Computed values

formula  symmetry  system  functional  remark  change in work of separation per Au solute atom vs. the undoped crystal, without surface relaxation [eV]  critical stress σc for rigid cleavage, estimated at the r²SCAN peak-stress opening [GPa]  relative change in maximum cleavage stress with respect to the pristine crystal, estimated at the separation where the r²SCAN traction peaks [%]
iridium  Fm-3m  brittle cleavage along a (111) sheet of Au solutes occupying Ir lattice sites, Au areal density 3.91 nm⁻², i.e. 1 per 4 in-plane primitive cells, uncharged cell, interlayer spacing 2.22 Å at the cut  r2SCAN+rVV10 on r2SCAN geometries  not checked against measurements  -1.18  38.4  -14.8